First-principles data

- monoclinic hafnium(IV) oxide (P21/c, monoclinic), hafnium-site molybdenum (Mo_Hf), charge -2, spin 1, about C1 symmetry, nucleus: Hf with 7 O at 1.99 to 2.28 Å, 3.93 Å from the atom with the most spin: hybrid DFT (HSE06) (remark: hardly checked against measurements for such a metal; this charge is never the stable one; the isotropic part lacks core polarization) isotropic hyperfine coupling constant of ¹⁷⁷Hf 4.66 MHz, ¹⁷⁷Hf dipolar HFC A_dip (A∥ = A_iso + 2A_dip) 0.30 MHz
- hafnium zirconate (Pc, monoclinic), oxygen divacancy (V_O–V_O), polar orthorhombic phase, Hf and Zr in alternate (001) planes, charge -1, spin 1/2, on the O site with 2 Hf and 2 Zr at a mean 2.19 Å and the O site with 2 Hf and 2 Zr at a mean 2.19 Å, about C1 symmetry, nucleus: Hf with 5 O at 2.03 to 2.21 Å, 3.31 Å from the atom with the most spin: r²SCAN on HSE06 geometries (remark: hardly checked against measurements for such a metal; this charge is never the stable one; the isotropic part lacks core polarization) isotropic hyperfine coupling constant of ¹⁷⁷Hf 64.2 MHz, ¹⁷⁷Hf dipolar HFC A_dip (A∥ = A_iso + 2A_dip) 5.12 MHz